r²SCAN+SOC gives Ge₃Si₃C₂ (space group #8) an electronic density of states near the Fermi level (within about 0.2 eV) of 0.070 states/eV per atom.
r2SCAN gives Sn₂Si₃C₃ (space group #6) an electronic density of states near the Fermi level (within about 0.2 eV) of 0.176 states/eV per atom.